Simulation summary

compound	case	method	remark	result
the reaction CH2C(O)CHC(CH)O* + O* → CH2C(O)CHC(C)O* + OH* on Rh(211)	-	harmonic transition-state theory on RPBE//rev-vdW-DF2	-	log10 of the forward rate constant in s⁻¹ (200 °C, per site at unit coverages) -0.6; log10 of the forward rate constant in s⁻¹ (300 °C, per site at unit coverages) 1.8; log10 of the forward rate constant in s⁻¹ (400 °C, per site at unit coverages) 3.6; log10 of the backward rate constant in s⁻¹ (300 °C, per site at unit coverages) -2.7
CHCHCCH* dissociation to CHCHCC* + H* at the (10-15) surface of ruthenium	-	harmonic transition-state theory on optB88-vdW//rev-vdW-DF2	the same calculation in rev-vdW-DF2 missed its lab check on barriers	log10 of the forward rate constant in s⁻¹ (200 °C) 8.5; log10 of the forward rate constant in s⁻¹ (300 °C) 9.4; log10 of the forward rate constant in s⁻¹ (400 °C) 10.0; log10 of the backward rate constant in s⁻¹ (300 °C, per site at unit coverages) 6.1
CH2NCH2(a) → CH2NCH(a) + H(a) on NiSi(111)-Ni/Si	-	harmonic transition-state theory on optB88-vdW//rev-vdW-DF2	the same calculation in rev-vdW-DF2 missed its lab check on barriers	log10 of the forward rate constant in s⁻¹ (200 °C) 1.1; log10 of the forward rate constant in s⁻¹ (300 °C) 3.2; log10 of the forward rate constant in s⁻¹ (400 °C) 4.7; log10 of the backward rate constant in s⁻¹ (300 °C, per site at unit coverages) 3.4
BBr3* dissociation to BBr2* + Br* at the (111) surface of molybdenum	-	harmonic transition-state theory on optB88-vdW//rev-vdW-DF2	the same calculation in rev-vdW-DF2 missed its lab check on barriers; a reactant or product has no intact minimum	log10 of the forward rate constant in s⁻¹ (200 °C) 12.6; log10 of the forward rate constant in s⁻¹ (300 °C) 12.6; log10 of the forward rate constant in s⁻¹ (400 °C) 12.6; log10 of the reaction probability per collision from the gas (300 °C) 0.0
splitting of adsorbed Ta(CH3O)(NH) into adsorbed Ta(CH3O)N and one hydrogen adatom on the nitrogen-terminated (10-11) plane of epsilon-phase TaN	-	harmonic transition-state theory on optB88-vdW//rev-vdW-DF2	the same calculation in rev-vdW-DF2 missed its lab check on barriers	log10 of the forward rate constant in s⁻¹ (200 °C) 5.6; log10 of the forward rate constant in s⁻¹ (300 °C) 6.9; log10 of the forward rate constant in s⁻¹ (400 °C) 7.8; log10 of the backward rate constant in s⁻¹ (300 °C, per site at unit coverages) 0.0
the reaction Al(CH2CHCH2)Cl2* → Al(CH2CHCH2)Cl* + Cl* on Al/Ir-terminated IrAl(110)	-	harmonic transition-state theory on rev-vdW-DF2	this method missed its lab check on barriers	log10 of the forward rate constant in s⁻¹ (200 °C) 10.3; log10 of the forward rate constant in s⁻¹ (300 °C) 10.8; log10 of the forward rate constant in s⁻¹ (400 °C) 11.1; log10 of the backward rate constant in s⁻¹ (300 °C, per site at unit coverages) 10.8; log10 of the reaction probability per collision from the gas (300 °C) 0.0
CH3C* dissociation into CH3* and C* on the Al/Rh-terminated RhAl(110) surface	-	harmonic transition-state theory on optB88-vdW//rev-vdW-DF2	the same calculation in rev-vdW-DF2 missed its lab check on barriers	log10 of the forward rate constant in s⁻¹ (200 °C) -7.6; log10 of the forward rate constant in s⁻¹ (300 °C) -4.1; log10 of the forward rate constant in s⁻¹ (400 °C) -1.7; log10 of the backward rate constant in s⁻¹ (300 °C, per site at unit coverages) 6.1
CH3C(C)CH2(a) → CH2C(C)CH2(a) + H(a) on the Al-terminated (110) face of Al3Ta	-	harmonic transition-state theory on RPBE//rev-vdW-DF2	-	log10 of the forward rate constant in s⁻¹ (200 °C) 0.3; log10 of the forward rate constant in s⁻¹ (300 °C) 2.6; log10 of the forward rate constant in s⁻¹ (400 °C) 4.1; log10 of the backward rate constant in s⁻¹ (300 °C, per site at unit coverages) 6.5
adsorbed SiH4 + adsorbed F → adsorbed SiH3 + adsorbed HF on Si-terminated tetragonal MoSi2(112)	-	harmonic transition-state theory on RPBE//rev-vdW-DF2	-	log10 of the forward rate constant in s⁻¹ (200 °C, per site at unit coverages) -9.5; log10 of the forward rate constant in s⁻¹ (300 °C, per site at unit coverages) -5.9; log10 of the forward rate constant in s⁻¹ (400 °C, per site at unit coverages) -3.3; log10 of the backward rate constant in s⁻¹ (300 °C, per site at unit coverages) 1.5
AlH3Br* ⟶ AlH2Br* + H* at the Al-terminated (110) facet of γ-phase TiAl	-	harmonic transition-state theory on optB88-vdW//rev-vdW-DF2	the same calculation in rev-vdW-DF2 missed its lab check on barriers; a bond is so stretched that an adsorbate may be little more than its pieces	log10 of the forward rate constant in s⁻¹ (200 °C) 11.6; log10 of the forward rate constant in s⁻¹ (300 °C) 11.9; log10 of the forward rate constant in s⁻¹ (400 °C) 12.1; log10 of the backward rate constant in s⁻¹ (300 °C, per site at unit coverages) 9.8
elementary step Al(CH3)F2* + * → AlF2* + CH3* on Al-terminated Al3Ti(110)	-	harmonic transition-state theory on optB88-vdW//rev-vdW-DF2	the same calculation in rev-vdW-DF2 missed its lab check on barriers	log10 of the forward rate constant in s⁻¹ (200 °C) 6.9; log10 of the forward rate constant in s⁻¹ (300 °C) 7.8; log10 of the forward rate constant in s⁻¹ (400 °C) 8.5; log10 of the backward rate constant in s⁻¹ (300 °C, per site at unit coverages) 12.2; log10 of the reaction probability per collision from the gas (300 °C) 0.0
reaction Si(CH3)2(N(C(CH3)(NCH(CH3)2))(CH(CH3)2))* → iPr-amd* + Si(CH3)2* on Cu(111)	iPr-amd: N,N'-diisopropylacetamidinate	harmonic transition-state theory on rev-vdW-DF2	this method missed its lab check on barriers	log10 of the forward rate constant in s⁻¹ (200 °C) 6.1; log10 of the forward rate constant in s⁻¹ (300 °C) 7.3; log10 of the forward rate constant in s⁻¹ (400 °C) 8.1; log10 of the backward rate constant in s⁻¹ (300 °C, per site at unit coverages) 7.8
decomposition of adsorbed Al(CH3)ClI to adsorbed AlClI and adsorbed CH3 on Al/Sc-terminated Al3Sc(111)	-	harmonic transition-state theory on rev-vdW-DF2	this method missed its lab check on barriers	log10 of the forward rate constant in s⁻¹ (200 °C) 1.7; log10 of the forward rate constant in s⁻¹ (300 °C) 3.5; log10 of the forward rate constant in s⁻¹ (400 °C) 4.8; log10 of the backward rate constant in s⁻¹ (300 °C, per site at unit coverages) 7.9; log10 of the reaction probability per collision from the gas (300 °C) 0.0
elementary step NH(ads) + O(ads) → OH(ads) + N(ads) on W(110)	-	harmonic transition-state theory on r2SCAN+rVV10//rev-vdW-DF2	the same calculation in rev-vdW-DF2 missed its lab check on barriers	log10 of the forward rate constant in s⁻¹ (200 °C, per site at unit coverages) -4.4; log10 of the forward rate constant in s⁻¹ (300 °C, per site at unit coverages) -1.3; log10 of the forward rate constant in s⁻¹ (400 °C, per site at unit coverages) 0.8; log10 of the backward rate constant in s⁻¹ (300 °C, per site at unit coverages) 7.7
C2H2* + O* → CHC* + OH* on Ir(211)	-	harmonic transition-state theory on r2SCAN+rVV10//rev-vdW-DF2	the same calculation in rev-vdW-DF2 missed its lab check on barriers	log10 of the forward rate constant in s⁻¹ (200 °C, per site at unit coverages) -7.6; log10 of the forward rate constant in s⁻¹ (300 °C, per site at unit coverages) -3.9; log10 of the forward rate constant in s⁻¹ (400 °C, per site at unit coverages) -1.3; log10 of the backward rate constant in s⁻¹ (300 °C, per site at unit coverages) -5.4
the reaction CH3CHNCH3* → CH3CNCH3* + H* on Si-terminated IrSi(011) (axes b < a < c)	-	harmonic transition-state theory on r2SCAN+rVV10//rev-vdW-DF2	the same calculation in rev-vdW-DF2 missed its lab check on barriers	log10 of the forward rate constant in s⁻¹ (200 °C) 9.4; log10 of the forward rate constant in s⁻¹ (300 °C) 9.9; log10 of the forward rate constant in s⁻¹ (400 °C) 10.2; log10 of the backward rate constant in s⁻¹ (300 °C, per site at unit coverages) 4.7; log10 of the reaction probability per collision from the gas (300 °C) 0.0
cyclopentadienyl detachment step on Al–Co-terminated CoAl(110) (Al(N(CH3)2)2(Cp)* → Al(N(CH3)2)2* + (Cp)*)	-	harmonic transition-state theory on RPBE//rev-vdW-DF2	the program warned about an electronic state	log10 of the forward rate constant in s⁻¹ (200 °C) 12.2; log10 of the forward rate constant in s⁻¹ (300 °C) 12.5; log10 of the forward rate constant in s⁻¹ (400 °C) 12.7
surface reaction CH2CHCHNC(a) → CH2CHCH(a) + CN(a) over Ni-terminated Ni2Si(100) (δ phase, axes b < a < c)	-	harmonic transition-state theory on RPBE//rev-vdW-DF2	-	log10 of the forward rate constant in s⁻¹ (200 °C) 1.7; log10 of the forward rate constant in s⁻¹ (300 °C) 3.7; log10 of the forward rate constant in s⁻¹ (400 °C) 5.1; log10 of the backward rate constant in s⁻¹ (300 °C, per site at unit coverages) 2.6
c-C5H5(a) → c-[CCHCHCHCH](a) + H(a) on Ni(111)	-	harmonic transition-state theory on rev-vdW-DF2	this method missed its lab check on barriers	log10 of the forward rate constant in s⁻¹ (200 °C) 2.2; log10 of the forward rate constant in s⁻¹ (300 °C) 4.1; log10 of the forward rate constant in s⁻¹ (400 °C) 5.6; log10 of the backward rate constant in s⁻¹ (300 °C, per site at unit coverages) 9.2
SiHI3(a) → SiHI2(a) + I(a) on the Si-terminated (10-12) face of NbSi2	-	harmonic transition-state theory on RPBE//rev-vdW-DF2	an adsorbate has partly split; the barrier may be too low, as DFT didn't follow the whole path	log10 of the forward rate constant in s⁻¹ (200 °C) 11.3; log10 of the forward rate constant in s⁻¹ (300 °C) 11.5; log10 of the forward rate constant in s⁻¹ (400 °C) 11.7
reaction Co(CO)4* → Co(CO)3* + CO* on Si-terminated CoSi2(111) precovered with 3.6 CO per nm²	surface cell area 1.12 nm²	harmonic transition-state theory on RPBE//rev-vdW-DF2	the barrier may be far too high, as the top wasn't joined to the reactant; no saddle, as the path falls straight to the products; may be too fast, as any rise to the separated fragments isn't counted	log10 of the forward rate constant in s⁻¹ (200 °C) 8.0; log10 of the forward rate constant in s⁻¹ (300 °C) 8.9; log10 of the forward rate constant in s⁻¹ (400 °C) 9.5; log10 of the reaction probability per collision from the gas (300 °C, if the layer doesn't block it) -9.5
SiHN(CH3)2* → N(CH3)2* + SiH* on the Si-terminated TiSi(210) surface (b < c < a)	-	harmonic transition-state theory on RPBE//rev-vdW-DF2	-	log10 of the forward rate constant in s⁻¹ (200 °C) 4.5; log10 of the forward rate constant in s⁻¹ (300 °C) 6.2; log10 of the forward rate constant in s⁻¹ (400 °C) 7.4; log10 of the backward rate constant in s⁻¹ (300 °C, per site at unit coverages) 11.1
BH2Cl* dissociation to BH2* + Cl* at the (0001) surface of cobalt	-	harmonic transition-state theory on r2SCAN+rVV10//rev-vdW-DF2	the same calculation in rev-vdW-DF2 missed its lab check on barriers	log10 of the forward rate constant in s⁻¹ (200 °C) 10.6; log10 of the forward rate constant in s⁻¹ (300 °C) 11.1; log10 of the forward rate constant in s⁻¹ (400 °C) 11.4; log10 of the backward rate constant in s⁻¹ (300 °C, per site at unit coverages) 8.0; log10 of the reaction probability per collision from the gas (300 °C) 0.0
Mo(NH3)(CO)5_ads → Mo(NH3)(CO)4_ads + CO_ads on Mo2N(001) (β phase, Mo/N surface termination)	-	harmonic transition-state theory on RPBE//rev-vdW-DF2	an earlier saddle may be higher; the saddle is mainly another motion than the bond's breaking	log10 of the forward rate constant in s⁻¹ (200 °C) 9.2; log10 of the forward rate constant in s⁻¹ (300 °C) 9.9; log10 of the forward rate constant in s⁻¹ (400 °C) 10.3; log10 of the backward rate constant in s⁻¹ (300 °C, per site at unit coverages) 1.3
SiCl2_ad → SiCl_ad + Cl_ad on the (010) facet of ScSi terminated by both Sc and Si (axis lengths c < a < b)	-	harmonic transition-state theory on optB88-vdW//rev-vdW-DF2	the same calculation in rev-vdW-DF2 missed its lab check on barriers; the barrier may be far too high, as the path may not begin at the reactant's lowest pose; only an estimate, as no saddle converged	log10 of the forward rate constant in s⁻¹ (200 °C) 5.7; log10 of the forward rate constant in s⁻¹ (300 °C) 6.9; log10 of the forward rate constant in s⁻¹ (400 °C) 7.8; log10 of the reaction probability per collision from the gas (300 °C) 0.0
SiClF3(a) → SiF3(a) + Cl(a) on the Si-terminated (110) face of Mo3Si	-	harmonic transition-state theory on rev-vdW-DF2	this method missed its lab check on barriers	log10 of the forward rate constant in s⁻¹ (200 °C) 8.4; log10 of the forward rate constant in s⁻¹ (300 °C) 9.0; log10 of the forward rate constant in s⁻¹ (400 °C) 9.4; log10 of the backward rate constant in s⁻¹ (300 °C, per site at unit coverages) 2.6; log10 of the reaction probability per collision from the gas (300 °C) -4.6
CHNH2* → CNH2* + H* on the Si/Ti-terminated C54-TiSi2(131) surface (lattice parameters a < b < c)	-	harmonic transition-state theory on r2SCAN+rVV10//rev-vdW-DF2	the same calculation in rev-vdW-DF2 missed its lab check on barriers	log10 of the forward rate constant in s⁻¹ (200 °C) 5.4; log10 of the forward rate constant in s⁻¹ (300 °C) 6.8; log10 of the forward rate constant in s⁻¹ (400 °C) 7.7; log10 of the backward rate constant in s⁻¹ (300 °C, per site at unit coverages) 8.2